Calculated properties

DFT-r2SCAN predicts that In₃ScO₆ (No. 1) has an E_f of -2.34 eV per atom.
DFT-r2SCAN predicts that MnZn2As2 (R-3m) has a net magnetization of 0.00 μB/atom.
r2SCAN+U+rVV10 gives Mn₂Sr₂NCl₅ (No. 113) a mass density of 3.30 g/cm³ and a ΔE vs. competing phases of 69 meV/atom.
r2SCAN+rVV10 predicts that IrWO5 (Pnma) (remark: the magnetic order is undecided) has a net magnetization of 0.04 μB/atom.
DFT-r2SCAN gives Ba2CaSe (P4/nmm) an E_f of -1.11 eV per atom.
DFT-r2SCAN gives spinel Sc₂MgSe₄ (No. 227) a G of 24 GPa and a Young's modulus of 63 GPa.
r2SCAN+U predicts that NiAlO₄H₂ (No. 26) has a mass density of 4.16 g/cm³ and a ΔE vs. competing phases of 45 meV/atom.
DFT-r2SCAN gives Cs₉C₂N₂Cl₇ (No. 157) a mass density of 3.78 g/cm³, a ΔE vs. competing phases of 36 meV/atom and a cohesive energy of 3.68 eV per atom.
DFT-r2SCAN predicts that NbEuPrSrO₆ (No. 2) has a cell volume per atom of 14.8 Å³ per atom.
DFT-r2SCAN gives Nb3Cr2In (P42/mmc) a mass density of 7.91 g/cm³, a ΔE vs. competing phases of 175 meV/atom, a cohesive energy of 4.66 eV per atom and a Fermi-level density of states of 0.56 per eV per atom.
PBEsol+DMFT at 600 K with a fixed double counting, paramagnetic gives MnScC₂ (No. 194) (double counting: fixed, bands: pbesol, kelvin: 600) an E_g (DMFT, paramagnetic) of 0.0 eV, a DFT+DMFT mass enhancement factor of 4.13, a Sommerfeld coefficient γ per formula unit from DMFT of 39.5 mJ/(mol K²), a largest long-lived local moment along one axis in paramagnetic DMFT of 1.75 Bohr magnetons and a largest single-axis instantaneous local moment from dynamical mean-field theory of 2.53 Bohr magnetons.
r2SCAN+rVV10 predicts that Mn₂GeTaSe₆ (No. 12) has a mass density of 6.08 g/cm³, a ΔE vs. competing phases of 31 meV/atom, a cohesive energy of 4.27 eV per atom and a Fermi-level density of states of 0.05 per eV per atom.
r2SCAN+rVV10 predicts that SnZrS₄ (No. 156) has an E_f of -1.16 eV per atom.
derived from diffusion Monte Carlo on cohesion (with LDA's fixed nodes) and from the RPA on formation and cohesion (on r2SCAN's orbitals) predicts that Al₃SbTe₃ (No. 160) has a cohesive energy missed by the RPA of 0.14 eV per atom.
DFT-r2SCAN gives WZrN₂ (No. 12) a G of 155.9 GPa and a Young's modulus of 399 GPa.
r2SCAN+U predicts that FeLa₂LiO₆ (No. 148) has a mass density of 6.43 g/cm³ and a ΔE vs. competing phases of -28 meV/atom.
DFT-r2SCAN gives Mo₂O₃ (No. 167) an E_f of -1.87 eV per atom.
DFT-r2SCAN gives ScLaSr₃N₄ (No. 14) a cell volume per atom of 19.3 Å³ per atom.
DFT-HSE06 predicts that SiSe₂ (No. 122) has a calculated bandgap of 3.29 eV. In experiments on SiSe2 (phase not stated), the band gap is 2.4 eV.
r2SCAN+rVV10 gives Co2GeTe5 (Pbam) a cell volume per atom of 24.5 Å³ per atom.
r2SCAN+U predicts that NiPd2O5 (P-1) has a calculated E_g (direct) of 1.17 eV.
r2SCAN+rVV10 predicts that V₃Se₅ (No. 11) has a net magnetization of 0.62 μB/atom.
r2SCAN, by a search for non-collinear orders predicts that Tc₂Y₂O₇ (No. 227) has a net magnetic moment (non-collinear calculation) of 0.00 μB per formula unit.
DFT-r2SCAN predicts that Al₂FeGe (No. 38) has a cell volume per atom of 15.4 Å³ per atom.
DFT-r2SCAN predicts that CaAs2Se4 (C2) has a mass density of 4.18 g/cm³, a ΔE vs. competing phases of 68 meV/atom and a cohesive energy of 3.26 eV per atom.
DFT-r2SCAN gives ZrMgO₃ (No. 161) an E_f of -3.39 eV per atom.
r2SCAN+rVV10 predicts that MoTe (No. 62) has an E_f of 0.18 eV per atom.
r2SCAN+rVV10 gives Mn₃MoNbP₅ (No. 186) a mass density of 5.96 g/cm³, a ΔE vs. competing phases of 22 meV/atom, a cohesive energy of 4.80 eV per atom and a Fermi-level density of states of 0.49 per eV per atom.
r2SCAN+rVV10 gives Co₂TaAs₃ (No. 187) (nonmagnetic calculation) a cell volume per atom of 14.7 Å³ per atom.
DFT-HSE06 predicts that Sr2ReO4 (I4/mmm) has a calculated E_g (direct) of 2.79 eV, a mass density of 7.20 g/cm³ and a ΔE vs. competing phases of -3 meV/atom.
DFT-r2SCAN predicts that YLaH₄ (No. 123) has a G of 46 GPa and a Young's modulus of 115 GPa.
DFT-r2SCAN predicts that MoSrC (No. 164) has a cell volume per atom of 19.2 Å³ per atom.